Computed values

| crystal | theory | relative energy (fluorite-type polymorph taken as zero) [meV atom⁻¹] |
|---|---|---|
| anatase hafnia | SevenNet-l3i5 (machine-learned potential) | -87.06 |
| t-zirconium dioxide | SevenNet-l3i5 (machine-learned potential) | -28.08 |